Computed values

| Formula | Symmetry | Method | Electron effective mass [electron masses] |
|---|---|---|---|
| Na2PbSnF6 | R3 | r2SCAN meta-GGA | 0.70 |
| C12H8MnN6O5 | P-1, No. 2 | r²SCAN+rVV10 | 5.50 |
| Mn3O2F4 | P42/mnm, No. 136 | r²SCAN+U | 6.30 |
| Ba2Mn(AsO4)2 | P21/c, No. 14 | r²SCAN+U | 0.46 |
| NaTlZrF6 | P-31c | r2SCAN meta-GGA | 1.90 |
| rubidium auride (RbAu) | Pm-3m, No. 221 | r2SCAN meta-GGA | 0.27 |
| Cs3CoCl5 | I4/mcm, No. 140 | r²SCAN+U+rVV10 | 17.00 |
| C10H4F4O2 | P-1, No. 2 | r²SCAN+rVV10 | 1.90 |
| SrYSi4N7 | P63mc | r2SCAN meta-GGA | 0.49 |
| Ce2OSBr2 | Pmc21 | r²SCAN+rVV10 | 2.90 |
| La2PN | P2/c, No. 13 | r2SCAN meta-GGA | 0.58 |
| RbLiZrS3 | P21/m | r2SCAN meta-GGA | 1.10 |
| Cs2VO(P2O7) | Pnma, No. 62 | r²SCAN+U | 19.00 |
| Sr6Si2NBr | Fm-3m, No. 225 | r²SCAN+rVV10 | 0.18 |
| Ca4CrN4 | P-1 | r2SCAN meta-GGA | 1.10 |
| C4H10N2 | P21/c, No. 14 | r²SCAN+rVV10 | 2.80 |
| C28H16Cu2F8N2O10 | P-1, No. 2 | r²SCAN+rVV10 | 19.00 |
| Nb12O29(SeO4) | C2 | r2SCAN meta-GGA | 1.20 |
| C12H16OSe2 | P-1 | r²SCAN+rVV10 | 2.30 |
| LaMg3Bi3 | R-3, No. 148 | r²SCAN+rVV10 | 0.58 |
| CdPb2O2At2 | C2/m, No. 12 | r²SCAN+rVV10 | 0.45 |
| CsLaPdO3 | C2/m | r2SCAN meta-GGA | 0.49 |
| CaNpCl6 | R-3 | r²SCAN+rVV10 | 18.00 |
| NaCaLaF6 | P3, No. 143 | r2SCAN meta-GGA | 37.00 |